Calculated properties

formula, space group, case, method, result
ZrSeTe, P63mc, "sheet, 1 layer", mBEEF, ionisation energy 5.20 eV
HfAu4Hg, C2/m, -, HISS, average volume per atom 18.7 Å³ per atom